Simulation summary

Compound  Method  Remark  Result
film of Be3Cu on amorphous HfO2  DFT (r2SCAN)  a learned potential made the glass; this method failed a lab check: effective work function on HfO₂  effective work function 3.593 eV
film of largely disordered Pt3Sr on amorphous Al2O3, with 7 O/nm² at the interface  DFT (r2SCAN)  a learned potential made the glass; this method failed its lab check  effective work function 4.987 eV
film of MgZr on amorphous SiO2  DFT (r2SCAN)  a learned potential made the glass  effective work function 3.221 eV; work function of the parted electrode 3.315 eV
film of crystalline HfYC2 on amorphous Al2O3  DFT (r2SCAN)  a learned potential made the glass; this method failed its lab check  effective work function 3.644 eV
film of BaNi on amorphous Al2O3  DFT (r2SCAN)  a learned potential made the glass; this method failed a lab check: effective work function on HfO₂  effective work function 3.315 eV
film of Sn3Pt on amorphous ZrO2  DFT (r2SCAN)  a learned potential made the glass; this method failed a lab check: effective work function on HfO₂  effective work function 4.256 eV
film of crystalline Ir3Ta on amorphous HfO2  DFT (r2SCAN)  a learned potential made the glass; this method failed its lab check  effective work function 4.551 eV
largely disordered AlPd on amorphous ZrO2 with 2 O/nm² between them  DFT (r2SCAN)  a learned potential made the glass; this method failed its lab check  effective work function 3.872 eV
film of crystalline W3HfC4 on amorphous HfO2  DFT (r2SCAN)  a learned potential made the glass; this method failed its lab check  effective work function 3.913 eV
film of Fe3Zn on amorphous ZrO2  DFT (r2SCAN)  a learned potential made the glass; this method failed a lab check: effective work function on HfO₂  effective work function 4.123 eV
film of crystalline W3AlC4 on amorphous HfSiO4, with 2 O/nm² at the interface  DFT (r2SCAN)  a learned potential made the glass; this method failed its lab check  effective work function 4.963 eV
film of largely disordered AgPb on amorphous ZrO2  DFT (r2SCAN)  a learned potential made the glass; this method failed its lab check  effective work function 3.974 eV